First-principles data

According to DFT-r2SCAN, a Ga atom (bonded to 5 O; to 4 O without the defect; 3.25 Å from the defect) at an O vacancy (charge 0; the missing O was bonded to 1 Ga and 2 Zn; nearest metals Ga at 1.5 Å, Zn at 1.7 Å, Zn at 1.9 Å, Ga at 2.7 Å and Ga at 2.7 Å) in amorphous InGaZnO4 (cooled at 270 K/ps) (remark: not checked against measurements; a learned potential made the glass; includes a lasting rearrangement of the glass; with the core hole its sign may differ) has an initial-state gallium 1s core-electron binding energy minus its mean value in the film without defects of -0.25 eV and an initial-state contribution to the Ga 1s binding energy shift, referenced to the same atom with no defect present of -0.05 eV.